1. orthorhombic yttrium fluoride, Br-on-F substitution (Br_{F}), occupying the 4c position, with site-to-neighbor distances to 3 Y and 8 F averaging 2.63 Å: DD-RSH-CAM distance from the Br atom to its nearest neighbour, Y (charge -4) 2.71 Å, displacement of the Br atom from the lattice site (charge -4) 0.38 Å
2. amorphous In-Ga-Zn oxide (In:Ga:Zn = 1:3:6), O atom (bonded to 1 Ga and 2 Zn at 1.82 to 1.91 Å), defect-free, quenched sample 7: r2SCAN meta-GGA (remark: such values missed their lab check; a learned potential made the glass) quadrupole coupling C_Q of ¹⁷O 5.05 MHz, field-gradient asymmetry η 0.49
3. molybdenum in No. 229, ordered Ga-for-Mo substitution (1 per 16 Mo sites), neutral Mo₁₅Ga supercell, space group Pm-3m, uniaxial tension along [100], transverse stresses relaxed: GGA-PBEsol true tensile stress (at 1% tensile strain) 3.26 GPa, true tensile stress (at 2.5% tensile strain) 7.82 GPa, true tensile stress (at 5% tensile strain) 14.5 GPa, true tensile stress (at 7.5% tensile strain) 19.9 GPa, true tensile stress (at 10% tensile strain) 23.4 GPa, true tensile stress (at 12.5% tensile strain) 24.6 GPa
4. α-alumina, Tc-on-Al substitution (Tc_{Al}), charge +2, spin 1, about C1 symmetry, nucleus: Tc with 6 O at 1.85 to 1.99 Å, part of the defect and with the most spin: PBEsol on HSE06 geometries (remark: transition-metal guests' couplings missed their lab check; the orbital term is left out, and may be large) isotropic ⁹⁹Tc hyperfine coupling a -232 MHz, axial ⁹⁹Tc hyperfine coupling b (A∥ = a + 2b) 58.8 MHz
5. Sc in place of one Ta atom 0.6 Å below the N-terminated ε-TaN(10-11) surface: r²SCAN+rVV10 on rescaled rev-vdW-DF2 geometries (remark: the same calculation in rev-vdW-DF2 missed its lab check on pure metals) substitution energy (Sc taken from solid Sc, Ta returned to solid Ta) -1.98 eV, segregation energy (from the like site 3.7 Å deep, negative if this site is favored) -0.71 eV
6. amorphous In-Ga-Zn oxide (In:Ga:Zn = 1:2:1), O atom (bonded to 1 In and 2 Zn; to 2 In and 2 Zn without the defect; 2.75 Å from the defect) at an O vacancy (charge +2; the missing O was bonded to 1 In, 1 Ga and 1 Zn; nearest metals Ga at 1.9 Å, Zn at 2.1 Å, In at 3.0 Å, In at 3.1 Å and In at 3.4 Å): LAK on r²SCAN geometries (remark: such values missed their lab check; a learned potential made the glass; the structure isn't a minimum in HSE06; includes a lasting rearrangement of the glass) quadrupole coupling C_Q of ¹⁷O 4.68 MHz
7. amorphous In-Zn mixed oxide with a molar In-to-Zn ratio of 1:1, Zn atom (bonded to 4 O at 1.93 to 2.08 Å), undefected host, quenched structure no. 5: r2SCAN meta-GGA (remark: such values missed their lab check; a learned potential made the glass) quadrupole coupling C_Q of ⁶⁷Zn -17.1 MHz, field-gradient asymmetry η 0.33
8. iridium in No. 225, [11̄2] step on the (110) surface, obtained from the unreconstructed stepped (11 9 1̄) surface with single-layer steps and 11.1 Å terraces: r²SCAN+rVV10 on rescaled PBEsol geometries (remark: this method missed its lab check; not converged with the slab's thickness or the k-mesh) step formation energy per period 244 meV, step formation energy per length 51.7 meV/Å
9. heavily doped GaAs (F-43m) with 3.12% substitution of Ga by Ca ([Ca] = 6.9×10²⁰ cm⁻³), regularly spaced neutral dopants, constrained to the pristine r2SCAN cell, no SO coupling: LAK on r²SCAN geometries (remark: not checked against measurements) energy of the conduction valley at L relative to the band edge (undoped host) 0.269 eV, change on doping in the energy of the conduction valley at L relative to the band edge 0.024 eV
10. TiCl₄(ads) on TiSi₂(111) (C54 phase, Si-terminated, precovered with N(CH₃)₂ at 3.7 × 10¹⁴ cm⁻²), cell cross-section 1.36 nm^2: r²SCAN+rVV10//rev-vdW-DF2 (remark: the same calculation in rev-vdW-DF2 missed its lab check on clean surfaces; it binds differently on the clean surface) change in adsorption energy from the clean surface (positive if weaker) 0.01 eV
11. amorphous InGaZnO₄ with 6.9 × 10¹⁴ OH groups/cm², reaction O-H* + W(NtBu)2(NMe2)2 → O-W(NtBu)2(NMe2)* + HNMe2 (first ligand exchange), slab area 1.16 nm² per cell: HSE06-D3(BJ)//r²SCAN+rVV10 (remark: r2SCAN+rVV10 missed its lab check on barriers; one patch of a glass that a learned potential made) overall barrier (largest rise from any state to a later one, desorption included) 0.51 eV
12. amorphous Ga-Zn mixed oxide with a molar Ga-to-Zn ratio of 5:1, O atom (bonded to 3 Ga; 2.96 Å from the defect) at interstitial H (charge -1; as H on metal; nearest metals Ga at 1.5 Å, Ga at 2.7 Å, Ga at 2.8 Å, Ga at 3.2 Å and Zn at 3.4 Å): r2SCAN meta-GGA (remark: such values missed their lab check; a learned potential made the glass; usually not the lowest form at this charge) quadrupole coupling C_Q of ¹⁷O 6.28 MHz, field-gradient asymmetry η 0.43
13. amorphous In-Ga mixed oxide with a molar In-to-Ga ratio of 1:5, O atom (bonded to 1 In and 2 Ga; 3.02 Å from the defect) at an O vacancy holding one H (charge -1; as H on metal; the missing O was bonded to 1 In and 2 Ga; nearest metals Ga at 1.4 Å, Ga at 1.6 Å, In at 2.4 Å, Ga at 2.9 Å and Ga at 3.4 Å): LAK on r²SCAN geometries (remark: such values missed their lab check; a learned potential made the glass; metals trap two of the electrons, and in HSE06 such forms are almost never as stable as charge +1) quadrupole coupling C_Q of ¹⁷O 3.93 MHz
14. zinc-blende GaAs in F-43m, N on As's site next to interstitial H, net spin 1 μB at charge 0 and 0 μB at charge -1, in a metastable form at charge 0: HSE06 hybrid DFT mass-weighted displacement ΔQ between the charge states (0/-1) 11.35 amu^½ Å, largest displacement of an atom between the charge states (0/-1) 1.15 Å
15. interstitial O near the interfaces of the Hf₀.₅Zr₀.₅O₂/SiO₂ stack on Si(001), 0.3 Å into the amorphous Hf0.5Zr0.5O2 from interface 2, the first interface of SiO2 with Hf0.5Zr0.5O2, bonded to 1 Hf + 1 O + 1 Zr at charge 0, bonded to 1 Si + 1 Zr at charge -2, Fermi level at the VBM of Si, against O2 molecules: HISS (remark: one site in one model; the defect moves or rebonds away from this site; not checked against measurements) formation energy (charge -2) -0.24 eV
16. uncovered (0001) face of cobalt, surface Co atom (bonded to 9 Co, and to Cl of the adsorbate; level with the adsorbate-free surface's top heavy atom; one of 6 alike) beside reacted GaCl3 (split into ClGa (on Co) and 2 × Cl (on Co)), θ = 1.19 nm⁻²: r²SCAN on r²SCAN+rVV10 geometries (remark: other products may be lower) Bader charge of Co (ground state) 0.16 e, Bader charge of Co (with the core hole, counting its charge) 0.03 e, local spin moment of Co (ground state) 1.88 μB, local spin moment of Co (with the core hole) 0.53 μB